wurtzite aluminum nitride, gallium–nitrogen defect pair (Ga_Al–N_i), charge +1, spin 1, about Cs symmetry, nucleus: N with 3 Al at 1.87 to 1.91 Å and 1 Ga at 1.89 Å, 2.85 Å from the atom with the most spin, mean of 2 alike; PBEsol on HSE06 geometries; ¹⁴N Fermi contact hyperfine constant 3.06 MHz; dipolar hyperfine coupling T of ¹⁴N (A∥ = A_iso + 2T) 1.07 MHz; e²Qq/h (¹⁴N) 1.21 MHz; site spin magnetisation (Voronoi-cell integration) 0.039 electrons